| compound | symmetry | case | method | remark | lowest plasmon excitation energy (polarization-averaged or polarized along the best-conducting direction) [eV] |
|---|---|---|---|---|---|
| scandium rhodium antimonide ScRhSb | Pnma | - | r²SCAN, for the best-conducting or the mean polarisation | - | 17.53 |
| Ca₂Mg₂Pd intermetallic | I4/mmm | - | r²SCAN, for the best-conducting or the mean polarisation | - | 9.99 |
| LuNiSi | Pnma | - | r²SCAN, for the best-conducting or the mean polarisation | - | 16.85 |
| Sc2SnP | R-3m | - | r²SCAN, for the best-conducting or the mean polarisation | above a zero of ε1 at 0.74 eV that is too damped to count | 15.89 |
| sodium barium copper phosphide Na₂BaCu₃P₃ | P6̄m2 | - | r²SCAN+rVV10, for the best-conducting or the mean polarisation | - | 12.68 |
| NaSc4Se5 | Immm | - | r²SCAN+rVV10, for the best-conducting or the mean polarisation | above a zero of ε1 at 1.68 eV that is too damped to count | 18.10 |
| SbP | R3m | - | r²SCAN, for the best-conducting or the mean polarisation | - | 17.52 |
| Li5Cu2Ge2 | P-3m1 | wavelength: 633, thickness: 10 | PBE, for the best-conducting or the mean polarisation | - | 2.43 |